{"formula": "Cu3Co on an a-SiO2 substrate", "xc": "r2SCAN", "remark": "a learned potential made the glass", "effective workfunction Φ_eff [eV]": 4.135, "metal work function after separation from the dielectric [eV]": 4.316, "unrelaxed work of separation [J/m2]": 0.529}
{"formula": "AuTa on an a-ZrO2 substrate", "xc": "r2SCAN", "remark": "a learned potential made the glass; this method failed a lab check: effective work function on HfO₂", "effective workfunction Φ_eff [eV]": 4.131}
{"formula": "Nb3Si on an a-ZrO2 substrate", "xc": "r2SCAN", "remark": "a learned potential made the glass; this method failed a lab check: effective work function on HfO₂", "effective workfunction Φ_eff [eV]": 3.937}
{"formula": "Ta3Fe on an a-SiO2 substrate", "xc": "r2SCAN", "remark": "a learned potential made the glass", "effective workfunction Φ_eff [eV]": 3.977, "metal work function after separation from the dielectric [eV]": 3.843}
{"formula": "crystalline Ti3HfN4 on an a-ZrO2 substrate, with 7 interfacial O atoms per nm²", "xc": "r2SCAN", "remark": "a learned potential made the glass; this method failed its lab check", "effective workfunction Φ_eff [eV]": 5.082}
{"formula": "Nb3Fe on amorphous Al2O3", "xc": "r2SCAN", "remark": "a learned potential made the glass; this method failed a lab check: effective work function on HfO₂", "effective workfunction Φ_eff [eV]": 3.928}
{"formula": "Ni3Ta on amorphous Al2O3", "xc": "r2SCAN", "remark": "a learned potential made the glass; this method failed a lab check: effective work function on HfO₂", "effective workfunction Φ_eff [eV]": 4.277}
{"formula": "crystalline hafnium on an a-HfSiO4 substrate, with 7 interfacial O atoms per nm²", "xc": "r2SCAN", "remark": "a learned potential made the glass; this method failed its lab check", "effective workfunction Φ_eff [eV]": 3.908}
{"formula": "CuTa on an a-HfO2 substrate", "xc": "r2SCAN", "remark": "a learned potential made the glass; this method failed a lab check: effective work function on HfO₂", "effective workfunction Φ_eff [eV]": 3.922}
{"formula": "crystalline Mo3AlN4 on amorphous Al2O3 with 4.5 O/nm² between them", "xc": "r2SCAN", "remark": "a learned potential made the glass; this method failed its lab check", "effective workfunction Φ_eff [eV]": 5.138}
{"formula": "largely disordered BaTi on amorphous Al2O3 with 7 O/nm² between them", "xc": "r2SCAN", "remark": "a learned potential made the glass; this method failed its lab check", "effective workfunction Φ_eff [eV]": 3.335}
{"formula": "largely disordered CrMg on amorphous Al2O3 with 2 O/nm² between them", "xc": "r2SCAN", "remark": "a learned potential made the glass; this method failed its lab check", "effective workfunction Φ_eff [eV]": 3.196}
{"formula": "crystalline IrNb on an a-ZrO2 substrate, with 2 interfacial O atoms per nm²", "xc": "r2SCAN", "remark": "a learned potential made the glass; this method failed its lab check", "effective workfunction Φ_eff [eV]": 4.120}
{"formula": "Au3Pt on amorphous ZrO2", "xc": "r2SCAN", "remark": "a learned potential made the glass; this method failed a lab check: effective work function on HfO₂", "effective workfunction Φ_eff [eV]": 5.066}
{"formula": "Ba3Au on an a-HfO2 substrate", "xc": "r2SCAN", "remark": "a learned potential made the glass; this method failed a lab check: effective work function on HfO₂", "effective workfunction Φ_eff [eV]": 3.254}
{"formula": "largely disordered BeHf on an a-Al2O3 substrate, with 2 interfacial O atoms per nm²", "xc": "r2SCAN", "remark": "a learned potential made the glass; this method failed its lab check", "effective workfunction Φ_eff [eV]": 3.663}
{"formula": "largely disordered AlNi on an a-HfO2 substrate, with 4.5 interfacial O atoms per nm²", "xc": "r2SCAN", "remark": "a learned potential made the glass; this method failed its lab check", "effective workfunction Φ_eff [eV]": 3.936}
{"formula": "crystalline MoVN2 on amorphous HfSiO4", "xc": "r2SCAN", "remark": "a learned potential made the glass; this method failed its lab check", "effective workfunction Φ_eff [eV]": 4.298}
{"formula": "crystalline iridium on an a-Al2O3 substrate, with 7 interfacial O atoms per nm²", "xc": "r2SCAN", "remark": "a learned potential made the glass; this method failed its lab check", "effective workfunction Φ_eff [eV]": 6.359}
{"formula": "crystalline Hf3YC4 on an a-HfO2 substrate, with 4.5 interfacial O atoms per nm²", "xc": "r2SCAN", "remark": "a learned potential made the glass; this method failed its lab check", "effective workfunction Φ_eff [eV]": 3.454}
{"formula": "crystalline Ta3NbC4 on an a-ZrO2 substrate, with 4.5 interfacial O atoms per nm²", "xc": "r2SCAN", "remark": "a learned potential made the glass; this method failed its lab check", "effective workfunction Φ_eff [eV]": 3.707}
{"formula": "crystalline Re3Ti on amorphous HfSiO4 with 4.5 O/nm² between them", "xc": "r2SCAN", "remark": "a learned potential made the glass; this method failed its lab check", "effective workfunction Φ_eff [eV]": 4.768}
{"formula": "largely disordered Zn3Ca on an a-Al2O3 substrate, with 7 interfacial O atoms per nm²", "xc": "r2SCAN", "remark": "a learned potential made the glass; this method failed its lab check", "effective workfunction Φ_eff [eV]": 3.713}
{"formula": "largely disordered Be3Hf on an a-Al2O3 substrate, with 7 interfacial O atoms per nm²", "xc": "r2SCAN", "remark": "a learned potential made the glass; this method failed its lab check", "effective workfunction Φ_eff [eV]": 3.567}